Calculated properties

CSi5 (#156) / PBEsol / density of states N(E) averaged over approximately E_F ± 0.4 eV 0.116 states/eV per atom
Ag2Sb2MnSe6 (C2), C2 order with 44% unlike pairs / PBEsol / density of states N(E) averaged over approximately E_F ± 0.4 eV 0.312 states/eV per atom / spin polarization P close to the Fermi level 34.75 % / largest single-site spin moment (m_max) 3.246 μ_B / relative energy vs. C2/m ordering -0.246 meV/atom
C2GaW3 (#194), -2.4% biaxial strain parallel to (0001) / r2SCAN / density of states N(E) averaged over approximately E_F ± 0.4 eV 0.627 states/eV per atom / strain energy 19.11 meV/atom / average in-plane stress (tensile positive) -9.498 GPa
Al2B2GaSb5 (#160), R3m-ordered, unlike-pair fraction 40% / PBEsol / density of states N(E) averaged over approximately E_F ± 0.4 eV 0.077 states/eV per atom / total energy with respect to the R3m configuration with 20% unlike-atom pairs 5.214 meV/atom
HfMn4Ti6Zr (#139), pressurized to 15 GPa / PBEsol (remark: doubtful: the average over energy may be far from the value at the Fermi level itself, and can even change the other way) / density of states N(E) averaged over approximately E_F ± 0.4 eV 1.122 states/eV per atom
ordered In0.625Ga0.375As (#12), at the lattice parameters of In5Ga3Sb8 / HSE06 / density of states N(E) averaged over approximately E_F ± 0.4 eV 0.330 states/eV per atom
AgAl4Co2 (#166), moments aligned ferromagnetically / WC / density of states N(E) averaged over approximately E_F ± 0.4 eV 0.586 states/eV per atom / spin polarization P close to the Fermi level -19.86 % / largest single-site spin moment (m_max) 0.583 μ_B
AgAlMo8Nb4Ti2 (#12) / r2SCAN / density of states N(E) averaged over approximately E_F ± 0.4 eV 0.944 states/eV per atom
URh2Si2 (I4/mmm), +3.6% biaxial strain in the (110) plane, other dimensions held / optB86b-vdW / density of states N(E) averaged over approximately E_F ± 0.4 eV 1.494 states/eV per atom / largest single-site spin moment (m_max) 1.981 μ_B; vs observed: unstrained URh2Si2 (ThCr2Si2 type, I4/mmm): ordered moment 1.95 μB (for U)
Sc3Hf2TaCo6 (Cmmm), on the lattice of Sc3Hf2TaIr6 / PBEsol / density of states N(E) averaged over approximately E_F ± 0.4 eV 0.934 states/eV per atom / spin polarization P close to the Fermi level 1.73 % / arithmetic mean of the Voigt and Reuss shear moduli 37.26 GPa / aggregate Young's modulus Y (VRH) 97.22 GPa / largest single-site spin moment (m_max) 0.247 μ_B / polycrystalline Poisson's ratio ν (Hill average) 0.305
Ni9ScY2 (#166), pressurized to 6 GPa / PBEsol / density of states N(E) averaged over approximately E_F ± 0.4 eV 0.964 states/eV per atom / largest single-site spin moment (m_max) 0.005 μ_B / spin polarization P close to the Fermi level -4.28 %
Zr4Ni4LiAg (P4/mbm) / SOGGA / density of states N(E) averaged over approximately E_F ± 0.4 eV 0.806 states/eV per atom / relative energy vs. P4/m ordering 4.263 meV/atom